Simulation summary

compound & symmetry & system & method & remark & quadrupole coupling eQVzz/h of ⁶⁹Ga [MHz] \\
\hline
wurtzite GaN & P6$_{3}$mc & Be substituting for Ga next to Ca substituting for Ga, charge -1, spin 1/2, about C1 symmetry, nucleus: Ga with 4 N at 1.94 to 1.96 Å, 4.46 Å from the atom with the most spin & r2SCAN on HSE06 geometries & the sign means little, as η is near 1 & -3.26 \\